Relaxed structures from a DFT study of interstitial Be at the threading mixed (a+c) dislocation in GaN (P63mc)

They can include metastable forms and reference structures, such as a clean host or a free molecule. Learned potentials proposed many of the starting structures, and made any amorphous part.

The defect in the dipole's cell (BeGa336N336, charge +2), relaxed in r2SCAN:
673
Lattice="19.2073 -19.3712 2.4399 18.9034 19.3712 -3.2153 0 0 10.3674" pbc="T T T"
N 21.72 9.215 -1.773
N 16.998 11.966 -1.827
N 23.351 11.996 -1.792
N 20.196 11.976 -1.741
N 15.618 14.795 -1.747
N 18.791 14.753 -1.63
N 21.952 14.761 -1.625
Ga 28.033 7.467 -1.526
Ga 13.708 10.108 -1.495
Ga 15.303 7.265 -1.359
Ga 26.451 10.174 -1.382
N 20.65 17.536 -1.416
N 17.486 17.558 -1.414
Ga 24.909 7.435 -1.211
Ga 16.919 10.091 -1.242
Ga 23.306 10.163 -1.18
Ga 15.407 12.904 -1.247
Ga 24.949 12.923 -1.186
Ga 26.609 4.732 -1.146
Ga 18.552 7.338 -1.13
Ga 21.755 7.392 -1.086
Ga 20.13 10.126 -1.135
Ga 18.614 12.885 -1.097
Ga 21.797 12.907 -1.078
Ga 17.249 15.684 -0.951
Ga 20.324 4.614 -0.916
Ga 23.492 4.665 -0.948
Ga 20.406 15.672 -0.916
Ga 28.605 2.098 -0.804
Ga 25.421 1.959 -0.709
Ga 19.111 18.45 -0.693
Ga 35.34 0.963 -0.623
Ga 32.172 1.226 -0.621
Ga 19.125 1.825 -0.631
Ga 22.277 1.879 -0.646
Ga 24.17 -0.861 -0.35
Ga 27.273 -0.709 -0.389
N 32.596 4.814 -0.413
N 7.078 4.648 -0.274
Ga 12.845 0.539 -0.129
Ga 34.167 3.771 -0.128
N 10.354 4.579 -0.101
Ga 9.881 0.845 0.033
Ga 6.734 0.918 0.043
N 8.861 7.402 -0.049
Ga 3.573 0.924 0.057
N 10.528 10.206 0.131
N 29.521 4.836 0.234
N 12.12 7.32 0.244
Ga 16.785 -3.799 0.303
Ga 5.443 3.7 0.267
Ga 8.652 3.667 0.338
N 31.698 -4.522 0.37
N 13.724 4.401 0.419
N 27.966 7.491 0.414
Ga 7.206 6.471 0.461
N 13.738 10.152 0.474
Ga 11.926 3.571 0.567
Ga 31.188 4.226 0.636
N 15.333 7.269 0.613
N 26.402 10.195 0.562
N 12.202 -4.767 0.714
Ga 10.425 6.409 0.657
N 24.886 7.425 0.734
N 16.928 10.109 0.721
N 15.396 12.945 0.715
Ga 15.397 -6.586 0.818
N 26.584 4.698 0.797
N 18.567 7.324 0.832
N 20.121 10.133 0.821
N 23.28 10.172 0.77
N 24.898 12.955 0.762
N 10.645 -7.431 0.87
Ga 31.361 -6.425 0.888
Ga 30.375 -3.335 0.902
N 17.124 4.499 0.929
Ga 29.59 6.648 0.861
N 21.757 7.377 0.867
Ga 12.086 9.188 0.904
N 18.588 12.911 0.861
N 21.759 12.932 0.875
N 33.538 -1.698 1.035
N 20.355 4.58 1.043
N 23.513 4.629 1.002
Ga 13.675 6.278 1.039
Ga 28.014 9.296 1.046
N 17.159 15.715 1.005
N 20.342 15.706 1.038
N 30.449 -1.413 1.139
N 7.556 -7.38 1.227
Ga 13.844 -4.057 1.173
N 25.502 1.885 1.249
N 28.715 2.011 1.159
Ga 15.295 9.148 1.224
Ga 13.732 12.01 1.154
Ga 12.277 -6.577 1.321
N 9.229 -4.66 1.259
N 35.344 1.006 1.335
N 32.136 1.206 1.336
N 16.004 1.638 1.346
N 19.16 1.78 1.327
N 22.326 1.838 1.311
Ga 26.494 6.548 1.299
Ga 24.88 9.258 1.334
N 19.046 18.489 1.259
Ga 33.349 -3.582 1.382
Ga 28.175 3.851 1.378
Ga 16.957 6.388 1.415
Ga 18.525 9.187 1.422
Ga 16.966 11.959 1.393
Ga 23.351 11.996 1.443
Ga 10.693 -9.23 1.484
N 6.173 -4.602 1.494
Ga 23.366 6.488 1.512
Ga 21.724 9.226 1.458
Ga 20.178 11.971 1.487
Ga 15.504 14.767 1.482
N 11.2 -1.98 1.557
N 21.07 -0.961 1.645
N 24.233 -0.914 1.604
N 27.399 -0.84 1.575
Ga 15.589 3.509 1.582
Ga 20.19 6.448 1.55
Ga 18.739 14.736 1.596
Ga 21.924 14.748 1.606
N 8.062 -1.843 1.682
N 14.757 -1.364 1.695
N 17.893 -1.056 1.71
Ga 18.8 3.65 1.74
Ga 25.12 3.749 1.666
Ga 9.168 -6.496 1.77
Ga 10.833 -3.818 1.841
N 4.906 -1.826 1.764
Ga 35.177 -0.873 1.769
N 12.828 0.573 1.8
Ga 21.985 3.703 1.759
N 34.109 3.806 1.805
Ga 17.442 17.528 1.81
Ga 20.616 17.514 1.812
N 23.032 -3.703 1.923
Ga 32.067 -0.686 1.861
N 19.869 -3.748 2.003
N 26.282 -3.672 1.961
N 3.595 0.948 2.012
N 6.758 0.947 1.997
N 9.896 0.889 1.984
Ga 23.959 0.964 2.025
Ga 27.171 1.068 1.965
N 23.066 -14.721 2.125
Ga 7.776 -3.701 2.131
Ga 17.659 0.83 2.095
Ga 20.793 0.914 2.064
Ga 30.479 1.923 2.124
Ga 33.823 1.945 2.118
N 19.893 -14.724 2.189
N 21.621 -6.485 2.173
N 24.817 -6.453 2.154
N 16.767 -3.882 2.239
Ga 14.648 0.577 2.244
N 5.467 3.726 2.225
N 21.625 -11.98 2.265
N 24.825 -11.964 2.254
N 20.09 -9.249 2.347
N 23.267 -9.22 2.254
N 26.488 -9.197 2.322
N 28.063 -6.408 2.313
Ga 4.652 -3.686 2.26
Ga 25.855 -1.781 2.328
N 8.684 3.706 2.301
N 16.774 -14.669 2.378
N 18.469 -11.974 2.42
N 18.472 -6.538 2.356
Ga 19.539 -1.883 2.423
Ga 22.696 -1.832 2.36
Ga 28.951 -1.736 2.401
Ga 12.874 -1.398 2.399
Ga 9.708 -0.998 2.383
N 31.043 3.792 2.449
N 7.23 6.495 2.422
Ga 19.614 -18.451 2.533
N 29.631 -3.717 2.541
Ga 16.381 -2.036 2.521
Ga 3.364 -0.918 2.499
Ga 6.529 -0.924 2.454
N 11.96 3.603 2.526
N 16.938 -9.255 2.602
Ga 24.663 -4.577 2.633
N 10.461 6.435 2.623
Ga 21.475 -15.682 2.725
N 15.343 -11.926 2.729
Ga 21.482 -4.621 2.669
Ga 11.562 1.702 2.717
Ga 2.048 1.849 2.739
Ga 8.385 1.822 2.729
Ga 5.215 1.856 2.716
Ga 18.336 -15.681 2.835
Ga 23.231 -7.367 2.831
N 15.339 -6.559 2.756
N 31.378 -6.347 2.833
Ga 18.382 -4.684 2.841
Ga 27.92 -4.559 2.848
N 29.54 6.554 2.798
Ga 20.06 -12.92 2.935
Ga 23.219 -12.906 2.852
Ga 21.692 -10.153 2.929
Ga 24.868 -10.124 2.909
Ga 20.083 -7.411 2.936
Ga 26.431 -7.332 2.879
Ga 7.097 4.617 2.948
Ga 32.689 4.67 2.855
N 12.116 9.198 2.877
N 13.788 -9.237 2.994
N 13.726 -3.776 2.991
N 13.73 6.297 3.016
N 27.969 9.255 2.986
Ga 18.549 -10.165 3.104
Ga 28.08 -10.116 3.054
Ga 10.357 4.531 3.112
N 13.723 12.063 3.125
Ga 16.937 -12.89 3.163
N 12.204 -11.888 3.182
Ga 16.967 -7.437 3.219
Ga 29.685 -7.295 3.189
N 26.445 6.497 3.241
Ga 8.847 7.379 3.168
N 15.314 9.165 3.194
N 12.215 -6.522 3.26
Ga 15.314 -4.72 3.315
N 33.14 -3.576 3.305
N 28.09 3.752 3.322
N 24.854 9.239 3.279
Ga 10.488 10.186 3.347
Ga 15.417 -10.132 3.43
N 10.636 -9.2 3.425
N 16.978 6.376 3.38
N 18.533 9.19 3.382
N 21.715 9.217 3.411
N 16.97 11.986 3.359
N 20.183 11.982 3.443
N 23.346 11.998 3.393
N 15.492 14.828 3.444
Ga 31.391 -4.487 3.533
N 15.53 3.52 3.522
Ga 29.658 4.79 3.505
N 20.179 6.427 3.506
N 23.334 6.457 3.461
Ga 12.077 7.289 3.454
Ga 13.847 -12.764 3.572
N 25.055 3.701 3.609
N 18.749 14.762 3.555
N 21.937 14.764 3.559
Ga 13.839 -7.438 3.655
N 9.106 -6.456 3.713
N 35.099 -0.834 3.72
N 18.759 3.621 3.697
N 21.935 3.661 3.711
Ga 13.751 4.41 3.651
Ga 28.03 7.47 3.661
Ga 13.686 10.141 3.673
N 10.736 -3.734 3.776
N 32.039 -0.614 3.788
Ga 15.297 7.275 3.822
Ga 26.449 10.175 3.803
N 20.637 17.537 3.767
N 17.456 17.566 3.766
Ga 12.266 -10.091 3.851
N 27.051 1.023 3.906
N 30.288 1.383 3.944
Ga 16.907 10.104 3.938
Ga 15.365 12.929 3.928
Ga 12.351 -4.721 3.96
N 17.608 0.788 4.044
N 20.734 0.864 4.016
N 23.883 0.91 3.978
Ga 26.602 4.733 4.039
Ga 24.906 7.436 3.972
Ga 20.124 10.13 4.048
Ga 23.304 10.164 4.004
Ga 24.946 12.923 3.997
Ga 10.71 -7.406 4.115
N 7.704 -3.651 4.077
N 33.825 2.059 4.065
Ga 17.075 4.549 4.142
Ga 18.548 7.344 4.053
Ga 21.753 7.393 4.097
Ga 18.597 12.892 4.085
Ga 21.79 12.909 4.105
N 4.588 -3.645 4.211
Ga 33.456 -1.748 4.24
N 14.609 0.549 4.176
Ga 23.489 4.663 4.233
Ga 17.188 15.694 4.217
N 22.629 -1.889 4.312
N 25.772 -1.836 4.273
N 28.88 -1.697 4.314
N 12.818 -1.324 4.334
N 9.646 -0.944 4.342
Ga 20.322 4.615 4.267
Ga 20.385 15.674 4.264
N 19.481 -1.941 4.377
N 6.465 -0.876 4.409
Ga 28.564 2.103 4.386
N 19.627 -18.423 4.489
Ga 7.579 -7.375 4.469
Ga 9.258 -4.684 4.503
N 16.376 -2.117 4.471
N 3.301 -0.877 4.452
Ga 22.272 1.877 4.536
Ga 25.415 1.949 4.465
Ga 19.097 18.451 4.487
N 21.418 -4.668 4.62
N 24.602 -4.621 4.587
Ga 30.277 -0.49 4.633
Ga 35.341 0.961 4.564
Ga 32.216 1.213 4.584
Ga 15.976 1.712 4.569
Ga 19.122 1.825 4.551
N 21.487 -15.66 4.679
Ga 6.162 -4.615 4.732
N 11.497 1.789 4.675
N 1.994 1.888 4.692
N 5.167 1.897 4.671
N 8.344 1.873 4.686
N 18.329 -15.655 4.784
N 23.226 -12.89 4.806
N 23.209 -7.387 4.787
N 26.433 -7.35 4.848
N 18.298 -4.747 4.786
N 27.86 -4.557 4.81
Ga 11.146 -2.068 4.791
Ga 24.163 -0.872 4.832
Ga 27.245 -0.734 4.774
N 32.553 4.762 4.782
N 20.046 -12.908 4.884
N 21.676 -10.154 4.881
N 24.874 -10.122 4.868
N 20.035 -7.437 4.883
Ga 8.029 -1.876 4.909
Ga 14.724 -1.285 4.932
Ga 17.863 -0.996 4.933
Ga 21.023 -0.921 4.871
N 7.078 4.648 4.91
N 18.507 -10.175 5.05
N 28.109 -10.105 5.021
Ga 4.875 -1.848 4.994
N 16.892 -12.888 5.106
Ga 22.971 -3.674 5.144
Ga 12.844 0.539 5.054
Ga 34.159 3.763 5.062
N 10.354 4.58 5.083
N 8.863 7.406 5.136
Ga 18.092 -17.515 5.249
N 16.893 -7.478 5.162
N 29.721 -7.286 5.165
Ga 19.838 -3.711 5.235
Ga 26.135 -3.609 5.157
Ga 9.88 0.845 5.217
Ga 3.571 0.923 5.241
Ga 6.733 0.918 5.227
N 15.193 -4.816 5.252
N 10.532 10.225 5.322
Ga 19.945 -14.76 5.424
Ga 23.101 -14.75 5.355
N 15.35 -10.172 5.371
Ga 21.608 -6.464 5.405
Ga 24.783 -6.43 5.38
N 29.545 4.815 5.434
N 12.119 7.322 5.429
N 13.75 -12.869 5.512
Ga 21.652 -11.993 5.498
Ga 24.831 -11.979 5.48
Ga 23.265 -9.217 5.483
Ga 26.461 -9.2 5.544
Ga 28.003 -6.423 5.531
N 31.268 -4.373 5.471
Ga 16.781 -3.8 5.486
Ga 29.407 -3.558 5.483
Ga 5.442 3.7 5.451
Ga 8.652 3.667 5.522
Ga 16.839 -14.734 5.613
Ga 20.109 -9.245 5.583
N 13.762 -7.481 5.594
Ga 18.486 -6.514 5.598
N 13.722 4.401 5.602
Ga 7.207 6.473 5.645
N 27.974 7.483 5.599
N 13.741 10.143 5.646
Ga 18.514 -11.999 5.659
N 26.405 10.192 5.746
N 12.202 -10.136 5.79
Ga 16.978 -9.272 5.846
Ga 11.925 3.571 5.75
Ga 10.425 6.41 5.841
N 15.333 7.266 5.794
N 12.201 -4.767 5.898
Ga 31.175 4.093 5.88
N 24.885 7.428 5.917
N 16.928 10.108 5.903
N 15.406 12.949 5.9
N 24.9 12.954 5.945
Ga 15.395 -11.98 5.977
Ga 15.394 -6.587 6.002
Ga 31.285 -6.299 5.993
N 26.58 4.707 5.98
Ga 29.6 6.631 6.048
N 18.565 7.325 6.014
N 21.753 7.381 6.05
N 20.121 10.134 6.004
N 23.28 10.172 5.953
N 18.594 12.913 6.045
N 10.644 -7.432 6.054
N 17.12 4.498 6.112
Ga 12.085 9.189 6.089
N 21.762 12.932 6.058
Ga 13.843 -9.266 6.239
N 33.465 -1.675 6.2
N 20.349 4.583 6.226
N 23.5 4.64 6.182
Ga 13.674 6.277 6.222
Ga 28.017 9.29 6.23
N 17.199 15.727 6.176
N 20.355 15.708 6.218
N 28.631 2.031 6.325
Ga 13.772 11.963 6.333
Ga 12.272 -11.923 6.425
N 7.553 -7.379 6.411
N 9.227 -4.66 6.443
Ga 13.843 -4.057 6.358
N 25.445 1.92 6.42
Ga 15.302 9.138 6.406
N 19.059 18.494 6.44
Ga 12.276 -6.577 6.505
Ga 33.131 -3.55 6.483
N 30.287 -0.472 6.538
N 35.35 1.016 6.524
N 32.243 1.325 6.51
N 15.999 1.639 6.53
N 19.15 1.782 6.509
N 22.304 1.845 6.492
Ga 26.494 6.552 6.482
Ga 24.881 9.26 6.518
Ga 28.174 3.862 6.572
Ga 16.957 6.386 6.599
Ga 18.527 9.186 6.605
Ga 21.724 9.228 6.642
Ga 16.98 11.953 6.576
Ga 23.353 11.996 6.627
Ga 10.693 -9.23 6.668
N 6.167 -4.601 6.678
N 11.198 -1.98 6.74
N 27.202 -0.73 6.692
Ga 20.188 6.449 6.734
Ga 23.362 6.495 6.695
Ga 20.183 11.97 6.67
Ga 15.59 14.771 6.653
N 21.045 -0.958 6.827
N 24.178 -0.902 6.785
Ga 15.587 3.509 6.766
Ga 25.105 3.771 6.849
Ga 18.764 14.736 6.778
Ga 21.932 14.748 6.789
N 4.901 -1.826 6.948
N 8.059 -1.842 6.866
N 14.751 -1.366 6.877
N 17.882 -1.056 6.894
Ga 35.145 -0.867 6.944
Ga 18.796 3.651 6.923
Ga 21.977 3.709 6.942
Ga 9.167 -6.496 6.954
Ga 10.831 -3.818 7.025
Ga 32.095 -0.594 7.046
N 12.825 0.573 6.984
N 34.134 3.849 6.996
Ga 17.464 17.534 6.995
Ga 20.625 17.516 6.995
N 22.974 -3.702 7.102
N 26.089 -3.639 7.105
N 18.038 -17.468 7.201
N 19.846 -3.749 7.186
N 3.594 0.948 7.196
N 6.756 0.947 7.181
N 9.894 0.89 7.168
Ga 20.778 0.917 7.248
Ga 23.928 0.975 7.207
Ga 27.085 1.13 7.15
Ga 30.367 1.531 7.193
N 23.064 -14.723 7.309
N 24.806 -6.451 7.343
Ga 7.773 -3.701 7.315
Ga 28.867 -1.429 7.292
Ga 17.652 0.83 7.279
Ga 33.852 1.999 7.323
N 19.89 -14.727 7.373
N 21.623 -11.983 7.449
N 24.823 -11.967 7.439
N 23.263 -9.226 7.438
N 21.611 -6.489 7.358
N 16.757 -3.884 7.423
Ga 4.644 -3.685 7.443
N 29.143 -3.398 7.386
Ga 14.646 0.577 7.427
N 5.468 3.728 7.409
N 20.085 -9.253 7.531
N 26.48 -9.203 7.51
N 18.466 -6.543 7.541
N 28.041 -6.442 7.496
Ga 22.662 -1.83 7.544
Ga 25.792 -1.75 7.526
N 8.683 3.708 7.485
N 16.762 -14.676 7.556
N 18.463 -11.979 7.603
Ga 19.524 -1.884 7.608
Ga 12.871 -1.397 7.583
Ga 9.706 -0.997 7.567
Ga 6.526 -0.924 7.638
N 7.233 6.501 7.605
Ga 19.612 -18.454 7.717
Ga 16.374 -2.038 7.705
Ga 3.358 -0.918 7.681
N 11.959 3.603 7.709
N 31.05 3.741 7.696
N 16.931 -9.264 7.787
Ga 24.571 -4.577 7.834
Ga 27.656 -4.594 7.793
N 10.461 6.438 7.807
Ga 21.473 -15.683 7.909
N 15.326 -11.946 7.917
N 15.336 -6.563 7.94
Ga 21.449 -4.625 7.856
Ga 11.56 1.702 7.901
Ga 2.049 1.85 7.923
Ga 8.384 1.823 7.913
Ga 5.215 1.857 7.9
Ga 18.331 -15.682 8.018
Ga 23.217 -12.907 8.037
Ga 23.221 -7.374 8.015
N 31.397 -6.321 7.993
Ga 18.368 -4.688 8.027
Ga 32.67 4.682 8.024
N 29.542 6.553 7.983
Ga 20.056 -12.922 8.119
Ga 21.689 -10.156 8.114
Ga 24.863 -10.13 8.097
Ga 20.077 -7.416 8.12
Ga 26.412 -7.35 8.09
Ga 7.098 4.621 8.132
N 12.12 9.201 8.061
Ga 28.082 -10.111 8.237
N 13.785 -9.241 8.178
N 13.723 -3.778 8.176
N 13.732 6.295 8.2
N 27.97 9.254 8.169
Ga 16.931 -12.896 8.347
Ga 18.545 -10.17 8.288
Ga 10.356 4.533 8.296
N 13.781 12.008 8.302
N 12.201 -11.894 8.363
Ga 16.961 -7.445 8.403
Ga 29.689 -7.272 8.382
N 12.214 -6.525 8.444
N 26.446 6.497 8.425
Ga 8.848 7.386 8.351
N 15.33 9.145 8.377
Ga 15.309 -4.724 8.5
N 33.235 -3.546 8.452
N 28.091 3.748 8.513
N 24.856 9.238 8.463
Ga 10.489 10.195 8.529
Ga 15.409 -10.146 8.613
N 10.637 -9.203 8.609
N 16.983 6.369 8.564
N 23.335 6.458 8.645
Ga 12.077 7.289 8.638
N 18.541 9.182 8.565
N 15.531 3.519 8.706
Ga 29.676 4.767 8.657
N 20.182 6.424 8.69
Ga 13.825 -12.803 8.755
Ga 13.838 -7.443 8.839
Ga 31.78 -4.667 8.844
N 25.055 3.71 8.795
Ga 13.752 4.409 8.835
N 9.107 -6.458 8.896
N 35.126 -0.829 8.897
N 18.761 3.619 8.882
N 21.938 3.664 8.896
Ga 12.266 -10.099 9.036
N 10.736 -3.735 8.959
Be 28.819 -3.132 9.009
N 32.101 -0.619 8.971
Ga 12.349 -4.723 9.144
N 27.056 1.055 9.115
N 30.288 1.311 9.138
N 28.803 -1.533 9.214
N 17.61 0.788 9.228
N 20.738 0.866 9.202
N 23.889 0.921 9.164
Ga 10.71 -7.409 9.299
N 7.706 -3.652 9.26
N 33.812 2.065 9.281
Ga 17.078 4.546 9.327
N 4.594 -3.645 9.393
Ga 33.507 -1.737 9.447
N 14.61 0.548 9.36
N 22.638 -1.882 9.499
N 25.789 -1.802 9.484
N 12.82 -1.324 9.518
N 9.647 -0.944 9.526
N 19.487 -1.939 9.562
N 3.307 -0.876 9.635
N 6.468 -0.876 9.592
N 19.629 -18.422 9.672
Ga 7.581 -7.377 9.653
Ga 9.259 -4.685 9.687
N 16.378 -2.116 9.655
Ga 30.314 -0.603 9.728
N 21.434 -4.66 9.809
N 24.64 -4.591 9.795
N 27.954 -4.369 9.796
Ga 15.977 1.711 9.754
N 21.491 -15.658 9.863
Ga 6.166 -4.616 9.915
N 11.498 1.789 9.859
N 1.995 1.889 9.876
N 5.168 1.897 9.854
N 8.345 1.873 9.869
N 18.335 -15.649 9.968
N 23.233 -12.882 9.991
N 23.226 -7.375 9.97
N 26.487 -7.282 10.05
N 18.305 -4.743 9.971
Ga 11.147 -2.069 9.974
N 20.052 -12.903 10.068
N 21.684 -10.147 10.065
N 24.892 -10.099 10.055
N 20.044 -7.431 10.067
Ga 8.031 -1.877 10.093
Ga 14.726 -1.284 10.117
Ga 17.866 -0.995 10.117
Ga 21.029 -0.919 10.056
N 18.514 -10.167 10.233
N 28.116 -10.093 10.202
Ga 4.879 -1.848 10.177
N 16.903 -12.871 10.289
N 16.898 -7.474 10.345
Ga 22.99 -3.663 10.337
Ga 18.097 -17.511 10.431
N 29.753 -7.245 10.353
N 15.197 -4.814 10.437
Ga 19.847 -3.708 10.421
Ga 26.214 -3.586 10.352
Ga 23.105 -14.745 10.538
Ga 19.951 -14.756 10.607
N 15.354 -10.165 10.554
Ga 21.618 -6.459 10.589
Ga 24.802 -6.41 10.565
N 13.755 -12.851 10.693
Ga 21.658 -11.988 10.682
Ga 24.839 -11.965 10.664
Ga 23.274 -9.207 10.668
Ga 26.485 -9.163 10.731
Ga 28.068 -6.269 10.7
Ga 16.855 -14.713 10.801
Ga 18.522 -11.99 10.843
Ga 20.116 -9.239 10.767
N 13.764 -7.479 10.778
Ga 18.491 -6.511 10.781
N 12.203 -10.134 10.975
Ga 16.982 -9.268 11.028
Ga 15.398 -11.973 11.155
Ga 13.844 -9.265 11.421
Ga 12.272 -11.923 11.606
N 18.038 -17.465 12.385
